crystal	symmetry	functional	remark	formation energy from the elements [eV atom⁻¹]
triclinic BaPd4Sn4Sr	P-1	GGA-PBEsol	-	-0.73
cubic F6FePb	Fm-3m	r2SCAN meta-GGA	-	-2.38
hexagonal AlGaN2Sc4	P-6m2	HSE06 hybrid DFT	-	-1.28
trigonal Ag2H6Sn	P-3m1	r²SCAN+SOC	-	0.46
BeCu2SnTe4	I-4	r²SCAN+SOC	doubtful: it includes the strain energy of another functional's geometry	-0.24
hexagonal MoPRh	P-62m	r2SCAN meta-GGA	-	-0.62
orthorhombic CsLi2Sb	Amm2	r2SCAN meta-GGA	-	-0.69
orthorhombic Na2O2Pd	Cmc21	DFT-LDA	doubtful: it includes the strain energy of another functional's geometry	-1.33
ZnSnTeO6	P312	SCAN+rVV10	-	-1.49
triclinic O12Sb3Sn2Ta	P1	r2SCAN meta-GGA	-	-1.78
rhombohedral Cl6KV	R-3	GGA-PBEsol	-	-1.30
orthorhombic Au2Cs3I	Immm	DFT-LDA	-	-0.68